{"formula": "SrFePdAl5", "sg": "No. 44", "xc": "r²SCAN", "plasma frequency [eV]": 3.99, "rms Fermi velocity [×10⁵ m/s]": 5.77, "resistivity times mean free path [×10⁻¹⁶ Ω m²]": 20.4, "lowest plasma frequency [eV]": 3.38, "highest plasma frequency [eV]": 4.78, "resistivity times mean free path along best axis [×10⁻¹⁶ Ω m²]": 14.0}